Computed values

Q: What does r²SCAN-L give for VPtGa2 (P4/mmm)?
A: The volume is 14.5 Å³ per atom.

Q: What does AM05 give for Al₈As₄P₃Sb (Pm)?
A: The volume is 22.8 Å³ per atom.

Task: estimate the Stillinger-Weber (force field) result for Hg2Cd2Se3Te (Pm) (+1.5% biaxial strain in the (100) plane).
Answer: volume 29.9 Å³ per atom

Q: What does r²SCAN+rVV10 give for MoN2F4 (P-1) (-0.8% uniaxial strain along [100])?
A: The volume is 15.6 Å³ per atom.